Calculated properties

r²SCAN on HSE06 geometries run on InGaZnO₄ (IGZO) (space group P2/m, #10), Si_Ga-Oᵢ, Ga and Zn ordered in rows, charge 0, spin 1/2, about C1 symmetry, nucleus: O with 1 Si at 1.70 Å and 1 Zn at 1.93 Å, part of the defect and with the most spin (remark: this charge is never the stable one) finished: eQV_zz/h at the ¹⁷O nucleus = -7.32 MHz, Voronoi spin population of the atom = 0.496 electrons